Computed values

YHfIr₂ (P4/mmm); SOGGA; lowest optical phonon at the zone centre (negative if imaginary): 89.15 cm⁻¹
CO₂ (R-3c), under 1 GPa pressure; rVV10; lowest optical phonon at the zone centre (negative if imaginary): 40.18 cm⁻¹
C₄H₁₁NO₂ (P2₁/c); r²SCAN+D3(BJ); lowest optical phonon at the zone centre (negative if imaginary): 58.88 cm⁻¹
GeC (P6₃/mmc), -1.2% [0001] uniaxial strain; GFN1-xTB (tight binding) (remark: doubtful: it relaxed to a cell whose proportions differ from the given one's by over 8%); lowest optical phonon at the zone centre (negative if imaginary): 20.32 cm⁻¹
MgTiNi₄ (F-43m); EAM (force field); lowest optical phonon at the zone centre (negative if imaginary): 103.6 cm⁻¹
In₄GeP₂Te (I-42m); PET-OMAD-S+D3(BJ) (machine-learned potential); lowest optical phonon at the zone centre (negative if imaginary): 43.25 cm⁻¹
Ga₅Sb₂AsS₃ (Pmm2); DFT (PBEsol); lowest optical phonon at the zone centre (negative if imaginary): 40.08 cm⁻¹
Sn3Ge5Se8 (Cm); PET-MAD-S 1.6 (machine-learned potential) (remark: doubtful: it relaxed to a cell whose proportions differ from the given one's by over 8%); lowest optical phonon at the zone centre (negative if imaginary): 28.72 cm⁻¹
Ti₅Au (P4/mmm); PET-OMat-S (machine-learned potential); lowest optical phonon at the zone centre (negative if imaginary): 74.58 cm⁻¹
HgScAu (P-62m); PET-OMat-S (machine-learned potential); lowest optical phonon at the zone centre (negative if imaginary): 47.64 cm⁻¹
Mn₅Pt (P-62m); DFT (PBEsol); lowest optical phonon at the zone centre (negative if imaginary): 171.9 cm⁻¹
HgBe₂Te₃ (Imm2); DFT (PBEsol); lowest optical phonon at the zone centre (negative if imaginary): 38.83 cm⁻¹; mean electronic relative permittivity: 9.563; long-wavelength refractive index (mean over directions): 3.092
Cs₂NaBi (P6₃/mmc); DFT (PBEsol); lowest optical phonon at the zone centre (negative if imaginary): 26.44 cm⁻¹
Sc4Ag2ZnAl (R-3m); PET-OMat-S (machine-learned potential); lowest optical phonon at the zone centre (negative if imaginary): 64.62 cm⁻¹
WPb₃S₄Se₄ (R3m); SevenNet-l3i5 (machine-learned potential) (remark: doubtful: it relaxed to a cell whose proportions differ from the given one's by over 8%); lowest optical phonon at the zone centre (negative if imaginary): -49.10 cm⁻¹
Nb₅S₂ (I4/mmm); HSE06+D3(BJ); lowest optical phonon at the zone centre (negative if imaginary): 31.70 cm⁻¹
C₁₄H₁₀N₂ (P2₁/c), under 1 GPa pressure; r²SCAN+D3(BJ); lowest optical phonon at the zone centre (negative if imaginary): 62.40 cm⁻¹
YRh₂GaSn (P4/nmm); MACE-MPA-0 (machine-learned potential); lowest optical phonon at the zone centre (negative if imaginary): -60.35 cm⁻¹
Li₂RhGa (F-43m), +2.4% (001) biaxial strain; MACE-MPA-0 (machine-learned potential); lowest optical phonon at the zone centre (negative if imaginary): 156.9 cm⁻¹
ScBiIn₂O₆ (P-6m2); SevenNet-l3i5 (machine-learned potential); lowest optical phonon at the zone centre (negative if imaginary): -77.31 cm⁻¹
Ti₃Co₃Si₂Ge (P-6); MACE-MPA-0 (machine-learned potential); lowest optical phonon at the zone centre (negative if imaginary): 96.63 cm⁻¹
Hf₃AlN₂ (Immm); DFT (PBEsol); lowest optical phonon at the zone centre (negative if imaginary): -88.67 cm⁻¹
Rb₂AgCl (Cmcm); SevenNet-0 (machine-learned potential); lowest optical phonon at the zone centre (negative if imaginary): 33.03 cm⁻¹
MgZrZn (P4/nmm); DFT (PBEsol); lowest optical phonon at the zone centre (negative if imaginary): 70.15 cm⁻¹
C₈H₈BrNO₂ (P2₁), under 1 GPa pressure; MACE-MPA-0+D3(BJ) (machine-learned potential) (remark: doubtful: it relaxed to a cell whose proportions differ from the given one's by over 8%); lowest optical phonon at the zone centre (negative if imaginary): 29.90 cm⁻¹
ordered Sn₀.₃₇₅Ge₀.₆₂₅Se₀.₂₅Te₀.₇₅ (Cm); PET-OMat-S (machine-learned potential); lowest optical phonon at the zone centre (negative if imaginary): 23.60 cm⁻¹
Zr₂NbMn₂ (Immm); PET-OMat-S (machine-learned potential); lowest optical phonon at the zone centre (negative if imaginary): 85.92 cm⁻¹
Ru2Ni4CoCu (C222); MACE-MPA-0 (machine-learned potential); lowest optical phonon at the zone centre (negative if imaginary): 106.3 cm⁻¹
tetragonal YOF, same cell size and shape as PuOF; DFT (PBEsol); lowest optical phonon at the zone centre (negative if imaginary): 33.03 cm⁻¹
Ga3SbN2As2 (Pm); MACE-MPA-0 (machine-learned potential); lowest optical phonon at the zone centre (negative if imaginary): 40.56 cm⁻¹
Ge3Si (P21/m), +2% biaxial strain in the (001) plane; Tersoff (force field); lowest optical phonon at the zone centre (negative if imaginary): 106.2 cm⁻¹
K₂S₃ (Cmc2₁), +2.4% strain along [100], no Poisson relaxation; DFT (PBEsol); lowest optical phonon at the zone centre (negative if imaginary): 61.04 cm⁻¹; mean electronic relative permittivity: 4.246; long-wavelength refractive index (mean over directions): 2.061